At the transition-state theory on r2SCAN+rVV10 level, trimethylaluminium adsorbed on a full inhibitor layer of (dimethylamino)trimethylsilane (bound by SiMe3(NMe2) → SiC5H14N* + ½ H2; 1.9 per nm²) on Ru(0001) (clean surface) (slab cell with a surface area of 1.57 nm²) (remark: not checked against measurements; the inhibitors move aside, over an unknown barrier; with estimated vibrations) shows a Arrhenius activation energy of molecular desorption (250 °C) of 0.80 eV, a log10 of the prefactor of molecular desorption in s⁻¹ (250 °C) of 18.5, a log10 of the rate constant of molecular desorption in s⁻¹ (150 °C) of 9.0, a log10 of the rate constant of molecular desorption in s⁻¹ (250 °C) of 10.8 and a log10 of the rate constant of molecular desorption in s⁻¹ (350 °C) of 12.0. According to transition-state theory on optB88-vdW//r2SCAN+rVV10, tris(acetylacetonato)ruthenium adsorbed on a full inhibitor layer of bis(dimethylamino)dimethylsilane (bound by SiMe2(NMe2)2 + H* → SiC4H12N* + C2H7N; 2.1 per nm²), less one molecule per cell, on amorphous SiO$_{2}$ with 4.1 OH/nm² (slab cell with a surface area of 1.45 nm²) (remark: not checked against measurements; one patch of a glass that a learned potential made; the reference layer relaxed to a lower form; the slab has a lower form; with estimated vibrations) has a Arrhenius activation energy of molecular desorption (250 °C) of 1.59 eV, a log10 of the rate constant of molecular desorption in s⁻¹ (150 °C) of 0.3, a log10 of the rate constant of molecular desorption in s⁻¹ (250 °C) of 3.9 and a log10 of the rate constant of molecular desorption in s⁻¹ (350 °C) of 6.4. At the transition-state theory on r2SCAN+rVV10 level, bis(cyclopentadienyl)dimethylhafnium adsorbed on a full inhibitor layer of butanal (bound by butanal → C4H8O*; 0.9 per nm²) on a-Si$_{3}$N$_{4}$ with an areal density of 4.3 per nm² for NH$_{2}$ and 4.3 per nm² for NH (slab cell with a surface area of 1.16 nm²) (remark: not checked against measurements; one patch of a glass that a learned potential made; the slab has a lower form; with estimated vibrations) shows a Arrhenius activation energy of molecular desorption (250 °C) of 0.78 eV, a log10 of the prefactor of molecular desorption in s⁻¹ (250 °C) of 17.8, a log10 of the rate constant of molecular desorption in s⁻¹ (150 °C) of 8.5, a log10 of the rate constant of molecular desorption in s⁻¹ (250 °C) of 10.3 and a log10 of the rate constant of molecular desorption in s⁻¹ (350 °C) of 11.5. At the transition-state theory on optB88-vdW//r2SCAN+rVV10 level, tricarbonyl(trimethylenemethane)ruthenium adsorbed on a full inhibitor layer of trimethoxy(propyl)silane (bound by Si(nPr)(OMe)3 + H* → SiC5H13O2* + CH4O; 2.0 per nm²), less one molecule per cell, on amorphous TiO$_{2}$ with 4.1 OH/nm² (slab cell with a surface area of 1.46 nm²) (remark: not checked against measurements; one patch of a glass that a learned potential made; with estimated vibrations) shows a Arrhenius activation energy of molecular desorption (250 °C) of 0.92 eV, a log10 of the rate constant of molecular desorption in s⁻¹ (150 °C) of 6.6, a log10 of the rate constant of molecular desorption in s⁻¹ (250 °C) of 8.7 and a log10 of the rate constant of molecular desorption in s⁻¹ (350 °C) of 10.1. At the transition-state theory on r2SCAN+rVV10 level, bis(ethylcyclopentadienyl)ruthenium adsorbed on a full inhibitor layer of butylphosphonic acid (bound by BuPO3H2 + OH* → PC4H10O3* + H2O; 4.5 per nm²) on hydroxylated monoclinic ZrO2(-111), with 4.5 bridging OH per nm² (1.33 nm² cell) (remark: not checked against measurements; the reference layer relaxed to a lower form; with estimated vibrations) shows a Arrhenius activation energy of molecular desorption (250 °C) of 0.69 eV, a log10 of the prefactor of molecular desorption in s⁻¹ (250 °C) of 18.2, a log10 of the rate constant of molecular desorption in s⁻¹ (150 °C) of 10.0, a log10 of the rate constant of molecular desorption in s⁻¹ (250 °C) of 11.6 and a log10 of the rate constant of molecular desorption in s⁻¹ (350 °C) of 12.6. According to transition-state theory on r2SCAN+rVV10, tetrakis(dimethylamido)hafnium adsorbed on a full inhibitor layer of N,N-dimethylaniline (bound by PhNMe2 → C8H10N* + ½ H2; 2.0 per nm²), less one molecule per cell, on W(110) (clean surface) (slab cell with a surface area of 1.48 nm²) (remark: not checked against measurements; with estimated vibrations) has a Arrhenius activation energy of molecular desorption (250 °C) of 1.34 eV, a log10 of the prefactor of molecular desorption in s⁻¹ (250 °C) of 23.7, a log10 of the rate constant of molecular desorption in s⁻¹ (150 °C) of 7.7, a log10 of the rate constant of molecular desorption in s⁻¹ (250 °C) of 10.7 and a log10 of the rate constant of molecular desorption in s⁻¹ (350 °C) of 12.8. At the transition-state theory on r2SCAN+rVV10 level, HfCl4 adsorbed on Ta(110) (clean surface) (slab cell with a surface area of 1.23 nm²) shows a Arrhenius activation energy of molecular desorption (250 °C) of 3.16 eV, a log10 of the prefactor of molecular desorption in s⁻¹ (250 °C) of 17.4, a log10 of the rate constant of molecular desorption in s⁻¹ (150 °C) of -20.3, a log10 of the rate constant of molecular desorption in s⁻¹ (250 °C) of -13.1, a log10 of the rate constant of molecular desorption in s⁻¹ (350 °C) of -8.2 and a log10 of the rate constant of molecular desorption in s⁻¹ (450 °C) of -4.7. According to transition-state theory on HSE06-D3(BJ)//r2SCAN+rVV10, 1-hexyne adsorbed on amorphous Al2O3 with 7.2 OH per nm² (1.11 nm² cell) (remark: not checked against measurements; includes a surface proton's move; one patch of a glass that a learned potential made; the slab has a lower form) has a Arrhenius activation energy of molecular desorption (250 °C) of 0.85 eV, a log10 of the rate constant of molecular desorption in s⁻¹ (150 °C) of 7.0, a log10 of the rate constant of molecular desorption in s⁻¹ (250 °C) of 8.9, a log10 of the rate constant of molecular desorption in s⁻¹ (350 °C) of 10.2 and a log10 of the rate constant of molecular desorption in s⁻¹ (450 °C) of 11.1.